Simulation summary

the Σ3 (111)[1-10] symmetric tilt CSL boundary in CsCl-type RhAl with Rh substituted by P (replacing the least crowded rhodium atom, one solute atom for every 0.61 nm²) was studied in r²SCAN (remark: not checked against measurements; the solute relaxes over 1 Å off that site), where its solute segregation energy, referenced to a substitutional site in bulk RhAl (negative values favour segregation) equals -1.52 eV.